Computed values

compound	space group	functional	bulk elastic modulus [GPa]
Ga5AlN4As2	P3m1	PET-MAD-S 1.6 (machine-learned potential)	127
Li$_{2}$BaSrAs$_{2}$	P$\bar{3}$m1	SevenNet-l3i5 (machine-learned potential)	36
ScHfRuFe	F$\bar{4}$3m	MACE-MPA-0 (machine-learned potential)	168
YAgSSe	Cmm2	DFT (PBEsol)	64
ordered Sc$_{2}$Se$_{2.5}$S$_{0.5}$	Pm	DFT (PBEsol)	44
Lu$_{2}$FeZnO$_{6}$	R$\bar{3}$	MACE-MPA-0 (machine-learned potential)	113
V$_{4}$GePN$_{2}$	P$\bar{6}$m2	DFT (PBEsol)	223
ordered AlTe$_{0.5}$Se$_{0.5}$	R3m	MACE-MPA-0+D3(BJ) (machine-learned potential)	30
Ti$_{2}$Nb$_{2}$N$_{3}$	I4/mmm	HSE06 hybrid DFT	284
SrAgO2	Cmmm	MACE-MPA-0 (machine-learned potential)	79
Cd$_{4}$HgZnSe$_{6}$	P3m1	DFT (PBEsol)	53
YCrF$_{6}$	Fm$\bar{3}$m	DFT (PBEsol)	95
Pb$_{2}$AlTaO$_{6}$	R$\bar{3}$	HSE06 hybrid DFT	191
BaHfV$_{2}$O$_{8}$	P$\bar{3}$m1	DFT (PBEsol)	70
Ba$_{2}$SrMgAg$_{2}$	I4/mmm	PET-MAD-S 1.6 (machine-learned potential)	26
Rb$_{2}$SeI$_{6}$	Fm$\bar{3}$m	PET-MAD-S 1.6 (machine-learned potential)	11